First-principles data

[r2SCAN] OsAl (Pm3̄m), tantalum diffusing by the vacancy mechanism, on Al's site, paired with a vacancy of Al: net Bader charge of the Ta atom in the transition state = 1.47 e, Ta magnetic moment at the saddle point = 0 μB, saddle-point relaxation volume = 5.8 Å3, d_min(Ta-Os) at the TS = 2.46 Å
[r2SCAN on r2SCAN+rVV10 geometries] pristine tantalum (110) substrate, surface Ta atom (bonded to 10 Ta, and to 2 O of the adsorbate; 0.1 Å above the adsorbate-free surface's top heavy atom) beside reacted O2 (split into 2 × O (on Ta)), coverage 0.81 per nm² (remark: other products may be lower): ground-state QTAIM charge of Ta = 0.78 e, q_Bader(Ta) with the core hole (hole charge included) = 0.11 e
[r2SCAN] NbSi2 (P6222), Ta migration by the vacancy mechanism, on Nb's site, paired with a vacancy of Nb: Bader charge of Ta in the lowest-energy configuration = 0.94 e, μ(Ta) in the lowest-energy state = 0 μB, ΔV_rel (ground state) = -5.0 Å3, shortest Ta-Si distance in the lowest-energy state = 2.61 Å, shortest Ta-Nb distance in the lowest-energy state = 3.23 Å
[r2SCAN on r2SCAN+rVV10 geometries] clean (110)-oriented GaAs surface, Ta atom (bonded to 5 N, and to As of the surface) of intact adsorbed Ta(NMe2)5, coverage 0.74 per nm²: ground-state QTAIM charge of Ta = 2.51 e, q_Bader(Ta) with the core hole (hole charge included) = 2.18 e, adsorbate's uptake of Bader electrons in response to core ionisation (overstates the charge transfer) = 0.28
[r2SCAN] zirconium disilicide (ZrSi₂) (Cmcm), point defect Ta_Zr: Ta Bader charge = 1.07 e, Ta site moment, m(Ta) = 0 μB, relaxation volume = -6.3 Å3, minimum Ta-Si distance = 2.68 Å
[r2SCAN] monoclinic ZrO2 (P21/c), Hf on Zr's site next to Ta on Zr's site, charge +1, atom: Ta with 7 O at 1.94 to 2.22 Å, part of the defect: Ta Bader charge q (ground state) = 2.94 e
[r2SCAN] TaN(001)/m-HfO₂(001)/TaN(001) stack, Ta atom (bonded to 5 N at 1.97 to 2.53 Å; 2.0 Å from the defect's centre; in the electrode's outer plane) at an O vacancy (2.0 Å into the monoclinic HfO2(001) from the electrode's outer plane) in a stack (remark: one small model of the interface; the stack has a lower, rebuilt form; atoms move off their sites): ground-state QTAIM charge of Ta = 1.78 e
[r2SCAN on r2SCAN+rVV10 geometries] hydroxyl-terminated hexagonal La₂O₃(0001) with a surface OH density of 10.0 nm⁻², Ta atom (in C12H29N3Ta; bonded to 3 N, and to 2 O of the surface) of the adsorbed product of the step O-H* + Ta(NtBu)(NEt2)3 → O-Ta(NtBu)(NEt2)2* + HNEt2, coverage 0.83 per nm² (remark: one of several forms of this termination; the surface is metastable, as it has a lower form; the product may have lower forms; a little less sure, as it converged slowly): q_Bader(Ta) with the core hole (hole charge included) = 2.35 e, adsorbate's uptake of Bader electrons in response to core ionisation (overstates the charge transfer) = 0.34